DFT results

compound & space group & case & method & remark & result & observed \\
\hline
BaSr2Ti3O9 & P-3m1 & +1.6% biaxial strain in the (0001) plane & rigid-ion Morse (force field) & - & energy relative to the unstrained cell 7.252 meV/atom; mean in-plane stress, positive in tension 5.685 GPa & - \\
SrPdNiZn5 & Imm2 & - & AM05 & - & density of states within about 0.2 eV of the Fermi level 0.461 states/eV per atom & - \\
C6H6In2F2O4 & P-1 & 1 GPa & r2SCANh & - & calculated smallest direct gap 4.244 eV & - \\
CsRbAgSb & P21/m & - & DFT (PBEsol) & - & volume 38.4 Å³ per atom & - \\
Ru5Au & P4/mmm & on the lattice of Pt5Au & r2SCAN meta-GGA & - & bulk modulus 143 GPa & - \\
bismuth nickel oxide & R3c & - & PET-OMat-S (machine-learned potential) & doubtful: it relaxed to a cell whose proportions differ from the given one's by over 8% & volume 12.9 Å³ per atom & - \\
Hf2SSe3 & P3m1 & -1% equibiaxial strain in (0001) & r2SCAN+D3(BJ) & - & volume 24.0 Å³ per atom & - \\
Sr2ScAuO6 & Fm-3m & 9 GPa & HSE06 hybrid DFT & doubtful & hole mass (harmonic mean over directions) 2.336 m_e & - \\
Sc2CoGa & P4/mmm & - & MACE-MPA-0 (machine-learned potential) & - & volume 17.0 Å³ per atom & - \\
Fe2NiAlC & P4/mmm & - & DFT-LDA & - & net moment 0.26 μB per atom & - \\
beta-RbCrCl3 & C2/m & - & mBJ & - & largest spin moment on one atom 3.725 μB & - \\
Ga2STe2 & Imm2 & - & TASK & - & calculated smallest direct gap 2.629 eV & - \\
Co4NiVS8 & R3m & +3% equibiaxial strain in (0001) & OFR2 & - & calculated band gap 0.00 eV & - \\
SnPb5Se3TeS2 & Cm & - & DFT (PBEsol) & doubtful: the gap is so narrow that the bands may be inverted & mean electron mass 0.30 electron masses & - \\
Tl2MoBr5I & I4mm & - & SevenNet-l3i5 (machine-learned potential) & - & volume 35.1 Å³ per atom & - \\
Mn3Co3Ni & I4mm & - & DFT (PBEsol) & not the ground state & energy of formation 0.01 eV per atom & - \\
CZGeS & Ama2 & -2% equibiaxial strain in (001) & DFT (PBEsol) & - & onset of strong absorption (10 per μm) 1.368 eV; reflectance at 589 nm 29.14 %; refractive index at 589 nm 3.101; extinction coefficient at 589 nm 0.830; refractive index at 193 nm 2.310; extinction coefficient at 193 nm 2.104 & unstrained Cu2ZnGeS4 (phase not stated): refractive index = 2.65 (at 886 nm, at photon energy 1.4 eV) \\
Pt2NiAgCo8 & P2/m & uniaxial strain ε = +2% along [010] & BEEF-vdW & - & density of states within about 0.4 eV of the Fermi level 1.075 states/eV per atom; spin polarisation near the Fermi level -70.11 %; largest spin moment on one atom 1.745 μB & - \\
dibismuth tetroxide & C2/c & +3% equibiaxial strain in (100) & DFT (PBEsol) & - & mean electron mass 0.85 electron masses & - \\
Nb2CrPt9 & P6_3/mmc & - & DFT (PBE) & - & net moment 0.33 μB per atom & - \\
MnNi6Zn & P4/mmm & - & r2SCAN meta-GGA & - & net moment 0.84 μB per atom & - \\
Ti4CoAl3 & Cm & -1% equibiaxial strain in (001) & HSE06 hybrid DFT & - & volume 15.2 Å³ per atom & - \\
Sr2SnIrO6 & C2/m & - & r2SCAN+D3(BJ) & - & net moment 0.10 μB per atom & - \\
LaAu2CdGa2 & P-3m1 & uniaxial strain ε = -1.5% along [0001] & r2SCAN meta-GGA & doubtful & energy relative to the unstrained cell 1.121 meV/atom & - \\